{"formula": "Cu2GeSe4", "sg": "I-42m", "xc": "r²SCAN", "particle elongation (Gibbs–Wulff construction)": 1.33, "flatness of the Wulff polyhedron": 1, "Wulff area ratio A_{hkl}/A_total for the dominant form [%]": 59, "average surface energy of the equilibrium crystal shape [J m-2]": 0.34, "E_form (5 nm NP) [eV/atom]": -0.152, "Wulff shape sphericity Ψ": 0.90}